With r2SCAN+rVV10, we obtain for GeH$_4$ precursor or reactant on an unpassivated monoclinic HfO$_2$(001) surface (coverage 0.95 × 10¹⁴ cm⁻², molecular state) (remark: the surface is metastable, as it has a lower form; at best metastable, as a reacted form is lower in r2SCAN+rVV10) a shortest bond from adsorbate H to surface Hf of 2.26 Å and a largest change in Ge-H bond length on adsorption of 0.040 Å.